r2SCAN meta-GGA predicts that AlMo3O6 in R-3 has a volume of 11.9 Å³ per atom. r2SCAN meta-GGA gives MgNaO₆ScW in R3, rhombohedral a volume of 11.3 Å³ per atom.